Computed values

When Sr substituting for K in KAuH3 in I4/mmm (1 in 8) is calculated with HSE06 (remark: doubtful), the net spin magnetization integrated over the cell is 0.000 Bohr magnetons and the maximum spin magnetic moment on a single atom is 0.000 Bohr magnetons.

When Ni substituting for Mn in Mg3MnO4 in Cmmm (1 in 8) is calculated with r2SCAN+rVV10, the net spin magnetization integrated over the cell is 3 Bohr magnetons and the maximum spin magnetic moment on a single atom is 4.336 Bohr magnetons.

When substitutional Pd on the Li site (Pd<sub>Li</sub>) (3-fold site) in anticotunnite dilithium oxide (with 12.5% palladium) is calculated with r2SCAN, the net spin magnetization integrated over the cell is 1 Bohr magnetons and the maximum spin magnetic moment on a single atom is 0.680 Bohr magnetons.

We ran GAM on Os substituting for U in Ba2UZnO6 in Fm-3m (1 in 4) and found that its net spin magnetization integrated over the cell is 1.997 Bohr magnetons and its maximum spin magnetic moment on a single atom is 1.292 Bohr magnetons.

When a neutral N vacancy (V<sub>N</sub>) (next to 3 Ge) in SnGe<sub>5</sub>N<sub>8</sub> in I-4, no. 82 (supercell of 28 atoms) is calculated with PBEsol (remark: doubtful), the net spin magnetization integrated over the cell is 0.486 Bohr magnetons and the maximum spin magnetic moment on a single atom is 0.088 Bohr magnetons.

When a neutral Cs vacancy (V<sub>Cs</sub>) in Cs<sub>2</sub>TeCl<sub>4</sub>Br<sub>2</sub> in I4/mmm, no. 139 (supercell of 36 atoms) is calculated with DD-PBE0 (remark: doubtful), the net spin magnetization integrated over the cell is 1 Bohr magnetons.

When substitutional Sn on the Sb site (Sn<sub>Sb</sub>) in CdSb<sub>2</sub>O<sub>6</sub> in P-31m, no. 162 (1 out of 6) is calculated with vdW-DF, the net spin magnetization integrated over the cell is 1 Bohr magnetons and the maximum spin magnetic moment on a single atom is 0.104 Bohr magnetons.

When substitutional Bi on the Te site (Bi<sub>Te</sub>) in Cu<sub>4</sub>TiTe<sub>4</sub> in I-42m, no. 121 (1 out of 16) is calculated with r2SCAN+rVV10 (remark: doubtful), the net spin magnetization integrated over the cell is 0.333 Bohr magnetons and the maximum spin magnetic moment on a single atom is 0.152 Bohr magnetons.

We ran HSE06 on substitutional Cu on the Pt site (Cu<sub>Pt</sub>) in BaSrPt in F-43m, no. 216 (1 out of 8) (remark: doubtful) and found that its net spin magnetization integrated over the cell is 0.500 Bohr magnetons and its maximum spin magnetic moment on a single atom is 0.026 Bohr magnetons.

We ran MGGAC on a neutral B interstitial defect (B<sub>i</sub>) in Hf<sub>2</sub>WIrO<sub>8</sub> in Cmmm, no. 65 (supercell of 24 atoms) (remark: doubtful: a missing or small moment may come from starting with too little spin, or none) and found that its net spin magnetization integrated over the cell is 0.004 Bohr magnetons and its maximum spin magnetic moment on a single atom is 0.003 Bohr magnetons.

We ran r2SCAN+rVV10 on substitutional Br on the O site (Br<sub>O</sub>) in germanous oxide (GeO) in Pca2<sub>1</sub>, no. 29 (1 out of 16) and found that its net spin magnetization integrated over the cell is 1 Bohr magnetons and its maximum spin magnetic moment on a single atom is 0.112 Bohr magnetons.

We ran SCAN+rVV10 on substitutional Ru on the Fe site (Ru<sub>Fe</sub>) in Ac<sub>2</sub>FeN<sub>3</sub> in Immm, no. 71 (1 out of 6) and found that its net spin magnetization integrated over the cell is 1.999 Bohr magnetons and its maximum spin magnetic moment on a single atom is 2.537 Bohr magnetons.

We ran AM05 on substitutional Sn on the Sc site (Sn<sub>Sc</sub>) (site 1 of 2) in ScGaO<sub>3</sub> in R3, no. 146 (1 out of 8) and found that its net spin magnetization integrated over the cell is 0.927 Bohr magnetons and its maximum spin magnetic moment on a single atom is 0.326 Bohr magnetons.

When substitutional N on the O site (N<sub>O</sub>) (site 3 of 4) in MgZnO<sub>2</sub> in Cmmm, no. 65 (1 out of 12) is calculated with PBEsol (remark: doubtful: the moment doesn't fit the electron count, so bands are partly filled on this k-mesh), the net spin magnetization integrated over the cell is 0.776 Bohr magnetons and the maximum spin magnetic moment on a single atom is 0.293 Bohr magnetons.

We ran PBEsol+D3(BJ) on a neutral Li vacancy in LiF in I4/mmm (under -1.6% of biaxial strain in the (001) plane, 32-atom cell) and found that its net spin magnetization integrated over the cell is 1 Bohr magnetons and its maximum spin magnetic moment on a single atom is 0.091 Bohr magnetons.

When substitutional Se on the I site (Se<sub>I</sub>) (site 1 of 2) in NaTl<sub>2</sub>BiI<sub>6</sub> in R3, no. 146 (1 out of 18) is calculated with r2SCAN, the net spin magnetization integrated over the cell is 1 Bohr magnetons and the maximum spin magnetic moment on a single atom is 0.349 Bohr magnetons.

We ran HSE06+D3(BJ) on a neutral Pt vacancy (Vac<sub>Pt</sub>) (site 2 of 2) in VPt<sub>3</sub>Te<sub>8</sub> in P-3m1, no. 164 (supercell of 36 atoms) and found that its net spin magnetization integrated over the cell is 5.473 Bohr magnetons and its maximum spin magnetic moment on a single atom is 2.138 Bohr magnetons.

When substitutional P on the Mg site (P<sub>Mg</sub>) in magnesium dioxide (MgO<sub>2</sub>) in Pa-3, no. 205 (1 out of 8) is calculated with GAM, the net spin magnetization integrated over the cell is 3 Bohr magnetons and the maximum spin magnetic moment on a single atom is 0.325 Bohr magnetons.

We ran HSE06 on substitutional Cd on the Mg site (Cd<sub>Mg</sub>) (site 1 of 2) in Mg<sub>4</sub>Sc<sub>5</sub>Ni in P4/mmm, no. 123 (with 25% cadmium) (remark: doubtful: a missing or small moment may come from starting with too little spin, or none) and found that its net spin magnetization integrated over the cell is 0.066 Bohr magnetons and its maximum spin magnetic moment on a single atom is 0.016 Bohr magnetons.

When substitutional Sn on the vanadium site (Sn<sub>V</sub>) in tetragonal spinel ZnV<sub>2</sub>O<sub>4</sub> (1 out of 8) is calculated with HSE06, the net spin magnetization integrated over the cell is 3 Bohr magnetons.

We ran GAM on a neutral Ga vacancy (V<sub>Ga</sub>) (4-fold site) in ScInGa<sub>2</sub>O<sub>6</sub> in Cm, no. 8 (supercell of 30 atoms) and found that its net spin magnetization integrated over the cell is 3 Bohr magnetons and its maximum spin magnetic moment on a single atom is 0.737 Bohr magnetons.

When substitutional vanadium on the Ti site in Sr<sub>2</sub>TiO<sub>3</sub>F<sub>2</sub> in P4/nmm, no. 129 (with 25% vanadium) is calculated with LDA+U, the net spin magnetization integrated over the cell is 1 Bohr magnetons and the maximum spin magnetic moment on a single atom is 0.950 Bohr magnetons.

When substitutional Mn on the Li site (Mn<sub>Li</sub>) (site 1 of 3) in Li<sub>7</sub>TaO<sub>6</sub> in R3, no. 146 (1 out of 14) is calculated with MS-PBEl, the net spin magnetization integrated over the cell is 4 Bohr magnetons and the maximum spin magnetic moment on a single atom is 4.361 Bohr magnetons.

When Ag substituting for Pb in PbHfO3 in R3c (1 in 6) is calculated with PBEsol, the net spin magnetization integrated over the cell is 0.969 Bohr magnetons and the maximum spin magnetic moment on a single atom is 0.158 Bohr magnetons.